Relaxed structures from a DFT study of a free-standing 0.76 nm thick (111) film of CoSi (P213); 12 atomic layers, unlike faces with the top one Co-terminated and cut 0.71 Å above the next Si layer, with 3 O atoms/nm² adsorbed in an ordered layer on the top face

They can include metastable forms, forms that only their symmetry keeps from distorting, and reference structures, such as a clean host or a free molecule. Many lattices were held, and may come from another functional.

A film (12 Co, 1 O and 12 Si atoms), relaxed in PBEsol:
25
Lattice="6.1989 0 0 3.0995 5.3684 0 0 0 22.4" pbc="T T F"
Si 6.197 3.588 7.578
Co 2.49 0.401 8.44
Co 4.611 1.971 8.44
Co 2.191 3.023 8.439
Si 6.748 1.47 8.941
Si 4.086 4.169 8.941
Si 7.755 5.125 8.941
Co 6.196 3.588 9.889
Si 3.096 1.799 10.088
Co 1.541 0.124 10.858
Co 5.324 1.29 10.858
Co 2.422 3.983 10.858
Si 7.187 2.331 11.613
Si 4.609 3.358 11.612
Si 6.788 5.077 11.612
Co 3.094 1.799 12.324
Si 6.195 0.009 12.513
Co 5.525 2.325 13.447
Co 7.622 3.644 13.447
Co 5.43 4.8 13.446
Si 4.1 0.742 14.307
Si 1.673 1.456 14.308
Si 3.505 3.201 14.308
Co 6.192 0.01 14.61
O 6.192 3.59 14.603

A film (12 Co, 1 O and 12 Si atoms), relaxed in PBEsol:
25
Lattice="6.1989 0 0 3.0995 5.3684 0 0 0 22.4" pbc="T T F"
Si 6.201 3.586 7.595
Co 2.488 0.397 8.461
Co 4.617 1.967 8.461
Co 2.193 3.026 8.461
Si 6.754 1.471 8.974
Si 4.089 4.162 8.972
Si 7.752 5.125 8.973
Co 6.195 3.586 9.909
Si 3.097 1.798 10.107
Co 1.539 0.127 10.863
Co 5.319 1.288 10.864
Co 2.425 3.981 10.863
Si 7.164 2.355 11.661
Si 4.64 3.364 11.661
Si 6.774 5.045 11.66
Co 3.092 1.798 12.331
Si 6.192 0.01 12.562
Co 5.479 2.108 13.398
Co 7.829 3.714 13.397
Co 5.262 4.945 13.397
Si 4.086 0.467 14.146
Si 1.44 1.604 14.147
Si 3.744 3.327 14.148
Co 6.19 0.012 14.948
O 6.209 0.031 16.554

A film (12 Co, 1 O and 12 Si atoms), relaxed in PBEsol:
25
Lattice="6.1989 0 0 3.0995 5.3685 0 0 0 22.4" pbc="T T F"
Si 6.222 3.521 7.567
Co 2.512 0.336 8.445
Co 4.634 1.903 8.449
Co 2.216 2.958 8.447
Si 4.108 4.102 8.946
Si 6.774 1.406 8.953
Si 7.777 5.061 8.95
Co 6.217 3.525 9.879
Si 3.119 1.733 10.106
Co 1.567 0.066 10.838
Co 5.345 1.226 10.845
Co 2.45 3.918 10.842
Si 7.193 2.295 11.639
Si 4.651 3.299 11.633
Si 6.804 4.981 11.632
Co 3.118 1.723 12.355
Si 3.136 5.332 12.543
Co 5.299 4.859 13.348
Co 5.535 2.095 13.359
Co 7.839 3.652 13.369
Si 4.134 0.382 14.122
Si 3.763 3.246 14.136
Si 1.521 1.622 14.253
Co 3.145 5.299 14.764
O 1.101 1.045 15.745

A film (12 Co, 1 O and 12 Si atoms), relaxed in PBEsol:
25
Lattice="6.1989 0 0 3.0995 5.3684 0 0 0 22.4" pbc="T T F"
Si 6.164 3.64 7.559
Co 2.462 0.457 8.452
Co 4.574 2.025 8.452
Co 2.159 3.07 8.452
Si 6.714 1.522 8.942
Si 4.055 4.223 8.942
Si 7.724 5.175 8.942
Co 6.164 3.64 9.883
Si 3.065 1.851 10.116
Co 1.505 0.177 10.836
Co 5.294 1.337 10.836
Co 2.395 4.038 10.836
Si 7.143 2.409 11.653
Si 4.609 3.408 11.653
Si 6.741 5.103 11.653
Co 3.065 1.851 12.369
Si 6.164 0.061 12.509
Co 5.511 2.312 13.423
Co 7.641 3.739 13.423
Co 5.341 4.87 13.423
Si 4.054 0.662 14.297
Si 1.541 1.588 14.297
Si 3.599 3.301 14.297
Co 6.164 0.061 14.603
O 3.065 1.851 15.343

A film (12 Co, 1 O and 12 Si atoms), relaxed in r2SCAN:
25
Lattice="6.1989 0 0 3.0995 5.3684 0 0 0 22.4" pbc="T T F"
Si 6.164 3.64 7.562
Co 2.457 0.462 8.453
Co 4.572 2.019 8.453
Co 2.166 3.072 8.453
Si 6.712 1.525 8.934
Si 4.058 4.224 8.934
Si 7.723 5.172 8.934
Co 6.164 3.64 9.883
Si 3.065 1.851 10.119
Co 1.508 0.179 10.835
Co 5.291 1.339 10.835
Co 2.395 4.035 10.835
Si 7.138 2.407 11.652
Si 4.609 3.414 11.652
Si 6.746 5.1 11.652
Co 3.065 1.851 12.367
Si 6.164 0.061 12.505
Co 5.5 2.321 13.424
Co 7.639 3.725 13.424
Co 5.354 4.875 13.424
Si 4.053 0.669 14.307
Si 1.547 1.585 14.307
Si 3.594 3.298 14.307
Co 6.164 0.061 14.599
O 3.065 1.851 15.342

A film (12 Co, 1 O and 12 Si atoms, net moment 8 μB), relaxed in r2SCAN:
25
Lattice="6.1989 0 0 3.0995 5.3684 0 0 0 22.4" pbc="T T F"
Si 6.164 3.64 7.52
Co 2.45 0.457 8.431
Co 4.579 2.014 8.431
Co 2.166 3.08 8.431
Si 6.707 1.512 8.877
Si 4.05 4.234 8.877
Si 7.736 5.174 8.877
Co 6.164 3.64 9.869
Si 3.065 1.851 10.086
Co 1.496 0.165 10.863
Co 5.309 1.335 10.863
Co 2.39 4.052 10.863
Si 7.142 2.41 11.639
Si 4.61 3.409 11.639
Si 6.741 5.102 11.639
Co 3.065 1.851 12.357
Si 6.164 0.061 12.543
Co 5.502 2.331 13.44
Co 7.629 3.721 13.44
Co 5.361 4.868 13.44
Si 4.05 0.676 14.343
Si 1.555 1.585 14.343
Si 3.589 3.291 14.343
Co 6.164 0.061 14.65
O 3.065 1.851 15.389
